First-principles data

* tetragonal ScHfCoZn [P4mm, no. 99]: r²SCAN total magnetic moment per atom 0.18 μB per atom
* β-RbSiH3(0 1 0) surface, thickness t = 13.4 Å: r²SCAN film thickness (nucleus to nucleus) 13.22 angstrom, minimum atomic pair distance r_min 1.530 angstrom